First-principles data

DFT-r2SCAN predicts that the (0001) surface of YGe2Si6O [R-3m] has a γ_surf of 1.12 J/m².